galena (PbS) in Fm-3m, Nb on Pb's site by HSE (remark: this charge state isn't settled) -> distance from the Nb atom to its nearest neighbour, S (charge +3) 2.46 Å, displacement of the Nb atom from the lattice site (charge +3) 0.00 Å, distance from the Nb atom to its nearest neighbour, S (charge +2) 2.52 Å, displacement of the Nb atom from the lattice site (charge +2) 0.00 Å